Simulation summary

Task: estimate the GFN1-xTB (tight binding) result for C6Si5Sn [No. 156] (remark: without LO-TO splitting).
Answer: highest phonon wavenumber at q = 0 (without LO–TO splitting) 866 cm-1